| Crystal | Symmetry | System | Method | Remark | Highest Γ-point phonon frequency [cm^-1] |
|---|---|---|---|---|---|
| cubic Ni$_{4}$N | - | -1.2% isotropic strain within the (001) plane | DFT-PBEsol | without LO-TO splitting | 613 |
| tetragonal Al$_{3}$NAs$_{2}$ | I$\bar{4}$m2 | - | DFT (r2SCAN) | without LO-TO splitting | 514 |
| monoclinic Cd$_{3}$Zn$_{3}$S$_{2}$Te$_{4}$ | Cm | +1.5% isotropic strain within the (001) plane | PET-OMAD-S (machine-learned potential) | without LO-TO splitting | 270 |
| orthorhombic Sr$_{2}$RuRhFe$_{2}$Si$_{4}$ | C222 | - | MACE-MPA-0 (machine-learned potential) | without LO-TO splitting | 362 |
| Ni3Zn | Pm-3m | - | DFT (r2SCAN) | without LO-TO splitting | 283 |
| Cs2SrF4 | I4/mmm | +0.5% biaxial strain in the (001) plane | PET-OMAD-S+D3(BJ) (machine-learned potential) | without LO-TO splitting | 376 |
| NbB2 | P63/mmc | - | hybrid DFT (HSE06) | without LO-TO splitting | 893 |
| orthorhombic TiSi$_{3}$O$_{8}$ | Pmmm | - | DFT-PBEsol | without LO-TO splitting | 918 |
| monoclinic ordered Cd$_{0.75}$Hg$_{0.25}$Te | Pm | - | SevenNet-l3i5 (machine-learned potential) | without LO-TO splitting | 139 |
| cubic MgNi$_{2}$Al | Fm$\bar{3}$m | - | DFT-PBEsol | without LO-TO splitting | 349 |
| tetragonal Mg$_{4}$PdCu | I422 | - | hybrid DFT (HSE06) | without LO-TO splitting | 259 |
| orthorhombic Cu$_{3}$BiS$_{2}$Te$_{2}$ | Cmm2 | - | DFT (r2SCAN) | without LO-TO splitting | 335 |